In2PAs (F-43m, #216), -2.4% biaxial strain in the (001) plane, other dimensions held
functional: HSE06@PBE
theoretical E_gap: 1.05 eV

GeSiO4 (I41md, #109), +1% biaxial strain in the (001) plane
functional: HSE06@PBE
theoretical E_gap: 4.87 eV

BaCaTi2O6 (P4/mmm, #123), on the lattice of BaSrTi2O6
functional: HSEsol
theoretical E_gap: 3.20 eV

YNdO3 (P3m1, #156), at 8 GPa
functional: GGA-PBE
remark: doubtful: the cells may be in different spin or electronic states, so their differences needn't come from the stated change
theoretical E_gap: 0.63 eV

MoCl6 (Im-3m, #229)
functional: HSE06 hybrid DFT
theoretical E_gap: 2.25 eV

In2GaSeS3 (P3m1), at 4.5 GPa
functional: PBE+D3
theoretical E_gap: 0.00 eV

Au4InAg (R3, #146), +1% biaxial strain in the (0001) plane
functional: AM05
theoretical E_gap: 0.00 eV

C15 ScAl2 (Fd-3m, #227), -0.75% uniaxial strain along [111]
functional: GGA-PBE
theoretical E_gap: 0.00 eV
observed: unstrained ScAl2 (C15 (Cu2Mg type), Fd-3m): band gap 0 eV (a metal, no gap)